SiGe (F-43m) with a substitutional vanadium concentration of 1.5×10²¹ cm⁻³ (6.25% of the germanium sublattice) (ordered alloy, periodic array of neutral dopants, at the undoped r2SCAN lattice, no spin-orbit coupling) was studied in LAK on r2SCAN geometries (remark: not checked against measurements), where its mean energy of the majority-spin V d level in the conduction band (above the valence band edge) equals 1.51 eV, its bottom of the majority-spin V d level in the conduction band (above the valence band edge) equals 1.20 eV, its top of the majority-spin V d level in the conduction band (above the valence band edge) equals 2.20 eV, its filling of the majority-spin V d level in the conduction band equals 0.0 % and its share on V of the majority-spin V d level in the conduction band equals 58 %.